Calculated properties

Compound	Case	Method	Average Born effective charge of Al [e]	Average Born effective charge of Hf [e]	Average Born effective charge of Zr [e]	Average Born effective charge of O [e]	Average Born effective charge of F [e]
cation–anion co-doped tetragonal Hf₀.₅Zr₀.₅O₂ (P42/nmc) with Al on 6.25% of cation sites and F on 3.12% of anion sites	zero pressure, one Hf₁₅Zr₁₅Al₂O₆₂F₂ SQS	r2SCAN+rVV10	3.25	5.24	5.31	-2.61	-1.51